Sn₂GeCdO₄, 2D form, constrained to the Sn₂GeZnO₄ lattice by r2SCAN → calculated smallest direct gap 1.425 eV
TiO2 (space group P3221) by GLLB-SC → electron effective mass 1.40 m_e [observed: TiO2 (anatase, I41/amd): electron mass 1 m_e (smallest effective mass, slightly oxygen-deficient)]
Ag₂ClF (space group P4/mmm) by PBEsol → elastic constant C11 67.14 GPa, elastic constant C12 62.74 GPa, elastic constant C13 49.21 GPa, elastic constant C33 119.3 GPa, elastic constant C44 -0.35 GPa
TiZrO₄ (space group R-3m), under 6 GPa by PBEsol → electron effective mass 0.88 m_e
Al₄N₃F₃ (space group C2), biaxial ε∥ = +2%, (001) plane by PBE → longest distance from Al to its first shell of neighbours 2.233 Å, strain normal to the (001) plane -1.019 %
MoCo3 (space group Pm-3m) by PBE → elastic constant C11 397.5 GPa, elastic constant C12 189.6 GPa, elastic constant C44 180.4 GPa, Poisson's ratio (Hill average) 0.265, longitudinal speed of sound in a polycrystal 6.795 km/s, transverse speed of sound in a polycrystal 3.845 km/s
SnGe₃Si₁₂ (space group R3m), biaxial ε∥ = +0.75%, (0001) plane by r2SCAN → lattice constant a 3.951 Å, lattice constant c 76.80 Å, density 3.232 g/cm³, mean distance to the nearest neighbour 2.384 Å, shortest distance from Ge to its first shell of neighbours 2.407 Å, longest distance from Ge to its first shell of neighbours 2.415 Å
GdCuInO₄ (space group I4mm) by LAK (remark: doubtful) → density of states within about 0.2 eV of the Fermi level 0.101 states/eV per atom, spin polarisation near the Fermi level -10.19 %
defect chalcopyrite CdGa₂Se₄, biaxial ε∥ = +0.75%, (110) plane by r2SCAN → hole mass (harmonic mean over directions) 0.392 m_e, energy relative to the unstrained cell 0.567 meV/atom, mean in-plane stress, positive in tension 0.567 GPa
rock-salt LiBr (space group Fm-3m), [001], [110] shear strain component = +1.8% by r2SCAN → lowest optical phonon at the zone centre (negative if imaginary) 158.0 cm⁻¹, mean electronic relative permittivity 3.216, long-wavelength refractive index (mean over directions) 1.793 [observed: unstrained LiBr (Fm-3m): electronic permittivity 3.16, refractive index 1.784 (at 589 nm, 298 K)]
AsSbSTe2 (space group R3m) by LDA → lowest optical phonon at the zone centre (negative if imaginary) 56.71 cm⁻¹
KLiTa2O6 (space group R32) by PBEsol → volume 12 Å³/atom